DFT results

SG4 run on Sb6 Se1 Te3 (Pm, no. 6) (remark: doubtful: the cells may differ in a second way, such as a distortion that only some of them made, so their differences needn't come from the stated change) finished: formation energy referenced to the R-3m phases of Sb3Te2 and Sb3Se2 = 3.199 meV atom⁻¹